We ran PBEsol on r2SCAN geometries on Ru impurity in Pd$_{2}$Si (No. 189) (rich limits from the elemental reference phases or the onset of spontaneous vacancy formation, neglecting secondary compound phases) (remark: the same calculation in r2SCAN missed its lab check) and found that its equilibrium E$_{a}$ for Pd-vacancy-assisted diffusion from the ground-state site, Pd-rich is 3.12 eV and its Si-rich equilibrium activation enthalpy of diffusion via V_Pd, with its most stable site as the zero of energy is 1.97 eV.